Compound  System  Theory  Remark  Result
Si0.25Ge0.75(001)-(2×1) with H background coverage around the reaction site  reaction SiHCl3(g) → SiHCl2* + Cl* (dissociative adsorption) at the two atoms of one dimer (bare Si and bare Si), 2.51 nm² cell  transition-state theory on HSE06-D3(BJ)//r2SCAN+rVV10 with a ωB97M-V cluster correction  r2SCAN+rVV10 missed its lab check on barriers; one random arrangement of the alloy  log10(rate/s⁻¹) per free site from the gas at 1 Torr, 300 °C 2.8; log10(rate/s⁻¹) per free site from the gas at 1 Torr, 400 °C 2.6; log10(rate/s⁻¹) per free site from the gas at 1 Torr, 500 °C 2.4; log10 k_ads→TS (k in s⁻¹) at 300 °C 9.7; log10 k_ads→TS (k in s⁻¹) at 400 °C 10.0; log10 k_ads→TS (k in s⁻¹) at 500 °C 10.3
reaction H3PO4 + SiH(OH)(SiH3)2 → H2O + P(O)(OH)2(OSiH(SiH3)2) in water  undissociated molecules at 1 mol/L in pure water, no explicit solvent  ωB97M-V/C-PCM//B3LYP-D4  checked against only a few measurements  ΔrG(25 °C) 4.3 kJ mol⁻¹